DFT results

| crystal | space group | method | result |
|---|---|---|---|
| NaSmO2 | I41/amd | hybrid DFT (HSE06) | enthalpy of formation -2.78 eV/atom |
| PbGePo2 | R3m, no. 160 | hybrid DFT (HSE06) | computed direct gap E_g^dir 0.73 eV |